Simulation summary

1. the gas-phase silylation Ta(CH3O)5 + Si2H6 → Ta(CH3O)4(SiH3) + SiH3OCH3: transition-state theory with Eckart tunneling on r2SCAN-D4//ωB97X-D3(BJ) (remark: not checked against measurements) log10 of the rate constant in cm³ molecule⁻¹ s⁻¹ (100 °C, high-pressure limit) -27.1, log10 of the rate constant in cm³ molecule⁻¹ s⁻¹ (200 °C, high-pressure limit) -24.7, log10 of the rate constant in cm³ molecule⁻¹ s⁻¹ (300 °C, high-pressure limit) -23.1, log10 of the rate constant in cm³ molecule⁻¹ s⁻¹ (400 °C, high-pressure limit) -22.0
2. gas-phase Rh(Me-amd)(CO)$_{2}$ + NH$_{2}$ -> Rh(CH$_{3}$NC(CH$_{2}$)NCH$_{3}$)(CO)$_{2}$ + NH$_{3}$, Me-amd: N,N'-dimethylacetamidinate: transition-state theory with Eckart tunneling on r2SCAN-D4//ωB97X-D3(BJ) (remark: not checked against measurements) log10 of the rate constant in cm³ molecule⁻¹ s⁻¹ (100 °C, high-pressure limit) -14.1, log10 of the rate constant in cm³ molecule⁻¹ s⁻¹ (200 °C, high-pressure limit) -14.0, log10 of the rate constant in cm³ molecule⁻¹ s⁻¹ (300 °C, high-pressure limit) -13.8, log10 of the rate constant in cm³ molecule⁻¹ s⁻¹ (400 °C, high-pressure limit) -13.7
3. the gas-phase reaction Hf(N(CH3)2)3Cp + cyclo[NHSiH2NHSiH2] → Hf(NHSiH2NHSiH2(cyclo[CHCHCHCHCH]))(N(CH3)2)3, second reactant: a molecular model of a silazane ring of two Si; surface modeled: silicon nitride: transition-state theory with Eckart tunneling on PBE0-D3(BJ)//ωB97X-D3(BJ) (remark: not checked against measurements; another of the model's groups binds in the highest saddle, which may lie too low; a structure keeps a stray imaginary mode; part of the path wasn't followed, so the barrier may be higher) log10 of the rate constant in cm³ molecule⁻¹ s⁻¹ (100 °C, high-pressure limit) -23.9, log10 of the rate constant in cm³ molecule⁻¹ s⁻¹ (200 °C, high-pressure limit) -22.4, log10 of the rate constant in cm³ molecule⁻¹ s⁻¹ (300 °C, high-pressure limit) -21.3, log10 of the rate constant in cm³ molecule⁻¹ s⁻¹ (400 °C, high-pressure limit) -20.6
4. insertion channel of the gas-phase SiCl$_{2}$ + Sn(CH$_{3}$)$_{4}$ reaction leading to Sn(SiCl$_{2}$CH$_{3}$)(CH$_{3}$)$_{3}$: transition-state theory with Eckart tunneling on ωB97M-V//ωB97X-D3(BJ) (remark: this method missed its lab check on rates; may be far slower at low pressure) log10 of the rate constant in cm³ molecule⁻¹ s⁻¹ (100 °C, high-pressure limit) -22.7, log10 of the rate constant in cm³ molecule⁻¹ s⁻¹ (200 °C, high-pressure limit) -21.0, log10 of the rate constant in cm³ molecule⁻¹ s⁻¹ (300 °C, high-pressure limit) -19.8, log10 of the rate constant in cm³ molecule⁻¹ s⁻¹ (400 °C, high-pressure limit) -19.0
5. the gas-phase protolysis Al(CH3)Cl2 + HCl → AlCl3 + CH4: transition-state theory with Eckart tunneling on CCSD(T)//ωB97X-D3(BJ) (remark: the same calculation in ωB97M-V missed its lab check on rates) log10 of the rate constant in cm³ molecule⁻¹ s⁻¹ (100 °C, high-pressure limit) -16.6, log10 of the rate constant in cm³ molecule⁻¹ s⁻¹ (200 °C, high-pressure limit) -16.0, log10 of the rate constant in cm³ molecule⁻¹ s⁻¹ (300 °C, high-pressure limit) -15.5, log10 of the rate constant in cm³ molecule⁻¹ s⁻¹ (400 °C, high-pressure limit) -15.1
6. the gas-phase protolysis SiHI2NH2 + NH3 → SiI2(NH2)2 + H2: transition-state theory with Eckart tunneling on PBE0-D3(BJ)//ωB97X-D3(BJ) (remark: the same calculation in ωB97M-V missed its lab check on rates) log10 of the rate constant in cm³ molecule⁻¹ s⁻¹ (100 °C, high-pressure limit) -29.6, log10 of the rate constant in cm³ molecule⁻¹ s⁻¹ (200 °C, high-pressure limit) -26.5, log10 of the rate constant in cm³ molecule⁻¹ s⁻¹ (300 °C, high-pressure limit) -24.4, log10 of the rate constant in cm³ molecule⁻¹ s⁻¹ (400 °C, high-pressure limit) -22.9
7. protolytic elimination of HCl from WCl$_{4}$F$_{2}$ + HF to form WCl$_{3}$F$_{3}$ in the gas phase: transition-state theory with Eckart tunneling on r2SCAN-D4//ωB97X-D3(BJ) (remark: the same calculation in ωB97M-V missed its lab check on rates) log10 of the rate constant in cm³ molecule⁻¹ s⁻¹ (100 °C, high-pressure limit) -20.8, log10 of the rate constant in cm³ molecule⁻¹ s⁻¹ (200 °C, high-pressure limit) -19.1, log10 of the rate constant in cm³ molecule⁻¹ s⁻¹ (300 °C, high-pressure limit) -18.0, log10 of the rate constant in cm³ molecule⁻¹ s⁻¹ (400 °C, high-pressure limit) -17.2
8. protolytic elimination of C$_{2}$H$_{6}$ from Al(C$_{2}$H$_{5}$)$_{3}$ + HBr to form Al(C$_{2}$H$_{5}$)$_{2}$Br in the gas phase: transition-state theory with Eckart tunneling on PW6B95-D3(BJ)//ωB97X-D3(BJ) (remark: the same calculation in ωB97M-V missed its lab check on rates; overstated, as the saddle lies below the reactants) log10 of the rate constant in cm³ molecule⁻¹ s⁻¹ (100 °C, high-pressure limit) -12.1, log10 of the rate constant in cm³ molecule⁻¹ s⁻¹ (200 °C, high-pressure limit) -12.3, log10 of the rate constant in cm³ molecule⁻¹ s⁻¹ (300 °C, high-pressure limit) -12.5, log10 of the rate constant in cm³ molecule⁻¹ s⁻¹ (400 °C, high-pressure limit) -12.5
9. gas-phase ligand exchange Mo((CH3)3CN)2(N(CH3)2)2 + SiH2Cl2 → MoH((CH3)3CN)2(N(CH3)2) + SiHCl2N(CH3)2: transition-state theory with Eckart tunneling on PBE0-D3(BJ)//ωB97X-D3(BJ) (remark: not checked against measurements; overstated, as the saddle lies below the reactants) log10 of the rate constant in cm³ molecule⁻¹ s⁻¹ (100 °C, high-pressure limit) -16.2, log10 of the rate constant in cm³ molecule⁻¹ s⁻¹ (200 °C, high-pressure limit) -16.5, log10 of the rate constant in cm³ molecule⁻¹ s⁻¹ (300 °C, high-pressure limit) -16.6, log10 of the rate constant in cm³ molecule⁻¹ s⁻¹ (400 °C, high-pressure limit) -16.7
10. protolytic elimination of HCl from GeCl$_{4}$ + CH$_{3}$CH$_{2}$OH to form GeCl$_{3}$OCH$_{2}$CH$_{3}$ in the gas phase: transition-state theory with Eckart tunneling on PBE0-D3(BJ)//ωB97X-D3(BJ) (remark: the same calculation in ωB97M-V missed its lab check on rates) log10 of the rate constant in cm³ molecule⁻¹ s⁻¹ (100 °C, high-pressure limit) -23.0, log10 of the rate constant in cm³ molecule⁻¹ s⁻¹ (200 °C, high-pressure limit) -21.2, log10 of the rate constant in cm³ molecule⁻¹ s⁻¹ (300 °C, high-pressure limit) -20.0, log10 of the rate constant in cm³ molecule⁻¹ s⁻¹ (400 °C, high-pressure limit) -19.2
11. gas-phase oxidative addition of H$_{2}$ to MoI$_{4}$ to form MoH$_{2}$I$_{4}$: transition-state theory with Eckart tunneling on r2SCAN-D4//ωB97X-D3(BJ) (remark: the same calculation in ωB97M-V missed its lab check on rates; in ωB97M-V at 300 °C it's limited by the product's own Gibbs energy, so only an upper bound; needs a change of spin, so may be far slower; may be far slower at low pressure; a path in another spin may be far faster; the path was sought to a higher form of the product, so it may be slower) log10 of the rate constant in cm³ molecule⁻¹ s⁻¹ (100 °C, singlet path, high-pressure limit) -26.6, log10 of the rate constant in cm³ molecule⁻¹ s⁻¹ (200 °C, singlet path, high-pressure limit) -23.4, log10 of the rate constant in cm³ molecule⁻¹ s⁻¹ (300 °C, singlet path, high-pressure limit) -21.4, log10 of the rate constant in cm³ molecule⁻¹ s⁻¹ (400 °C, singlet path, high-pressure limit) -19.9
12. the gas-phase abstraction MoCl4 + SiCl3 → MoCl3 + SiCl4: transition-state theory with Eckart tunneling on PW6B95-D3(BJ)//ωB97X-D3(BJ) (remark: not checked against measurements; overstated, as the saddle lies below the reactants) log10 of the rate constant in cm³ molecule⁻¹ s⁻¹ (100 °C, high-pressure limit) -13.1, log10 of the rate constant in cm³ molecule⁻¹ s⁻¹ (200 °C, high-pressure limit) -13.6, log10 of the rate constant in cm³ molecule⁻¹ s⁻¹ (300 °C, high-pressure limit) -13.9, log10 of the rate constant in cm³ molecule⁻¹ s⁻¹ (400 °C, high-pressure limit) -14.1